First-principles data

silyl-transfer reaction Rh(CH2CHCH2)3 + SiH2Cl2 → Rh(CH2CHCH2)2(SiHCl2) + CH3CHCH2 in the gas phase by ωB97M-V//ωB97X-D3(BJ) (remark: not checked against measurements) => Δ_rH(298 K) -82.5 kJ/mol, ΔG_rxn (100 °C, 1 bar) -89.2 kJ/mol, ΔG_rxn (200 °C, 1 bar) -90.4 kJ/mol, ΔG_rxn (300 °C, 1 bar) -91.4 kJ/mol, ΔG_rxn (400 °C, 1 bar) -92.3 kJ/mol
the gas-phase reaction Si(NMe2)3(OEt) → SiH(NMe2)3 + MeCHO by PBE0-D3(BJ) (remark: not checked against measurements) => ΔH_rxn at 298 K 183.5 kJ/mol, reaction entropy ΔS_r (298 K, 1 bar) 183 J/(mol K)
gas-phase reaction Al(MeCp)Cl2 → AlHCl2 + cyclo[C(CH2)CHCHCHCH] by PBE0-D3(BJ) (remark: not checked against measurements) => Δ_rH(298 K) 222.0 kJ/mol, reaction entropy ΔS at T = 298 K and p = 1 bar 166 J/(mol K)
gas-phase reaction TaEt5 + NH3 → TaEt4(NH2) + C2H6 by ωB97M(2)//PBE0-D3(BJ) (remark: not checked against measurements) => ΔH_rxn at 298 K -108.5 kJ/mol
gas-phase reaction Hf(iPr)(OMe)3 → HfH(OMe)3 + propene by ωB97M-V//PBE0-D3(BJ) (remark: not checked against measurements) => ΔH_rxn at 298 K 96.9 kJ/mol, ΔG (298 K, 1 bar) 50 kJ/mol, ΔG (500 K, 1 bar) 15 kJ/mol, ΔG (700 K, 1 bar) -19 kJ/mol
the gas-phase reaction MoO2Br2 + SiH3NHSiH3 → MoO(N(SiH3)2)(OH)Br2, second reactant: a molecular model of an imide bridge; surface modeled: silicon nitride by r2SCAN-D4//ωB97X-D3(BJ) (remark: not checked against measurements) => Δ_rH(298 K) 5.4 kJ/mol
the gas-phase reaction WH2Cp2 → WH2Cp + Cp by ωB97M-V//PBE0-D3(BJ) (remark: not checked against measurements; unsure, as CCSD(T) disagrees; a ground state's spin is unsure) => Δ_rH(298 K) 517.8 kJ/mol
silyl-transfer reaction RhCl(PF3)2 + Si2H6 → Rh(SiH3)(PF3)2 + SiH3Cl in the gas phase by CCSD(T)//ωB97X-D3(BJ) (remark: not checked against measurements) => Δ_rH(298 K) -40.2 kJ/mol
silyl-transfer reaction SiH2Cl2 + Si2H6 → SiH3SiH2Cl + SiH3Cl in the gas phase by r2SCAN-D4//ωB97X-D3(BJ) (remark: not checked against measurements) => Δ_rH(298 K) 10.2 kJ/mol
gas-phase reaction AlH(CH3)2 → Al(CH2)(CH3) + H2 by ωB97M-V//PBE0-D3(BJ) (remark: not checked against measurements) => Δ_rH(298 K) 274.6 kJ/mol
gas-phase reaction Al(NEtMe)3 + H2O → Al(NEtMe)2(OH) + HNEtMe by CCSD(T)//PBE0-D3(BJ) (remark: not checked against measurements) => ΔH_rxn at 298 K -53.2 kJ/mol
gas-phase reaction H2O + SiF(OSiH3)3 → HF + Si(OH)(OSiH3)3, second reactant: a molecular model of a fluoride; surface modeled: silica by ωB97M-V//ωB97X-D3(BJ) (remark: not checked against measurements) => Δ_rH(298 K) 38.9 kJ/mol, ΔG_rxn (100 °C, 1 bar) 35.7 kJ/mol, ΔG_rxn (200 °C, 1 bar) 35.0 kJ/mol, ΔG_rxn (300 °C, 1 bar) 34.2 kJ/mol, ΔG_rxn (400 °C, 1 bar) 33.3 kJ/mol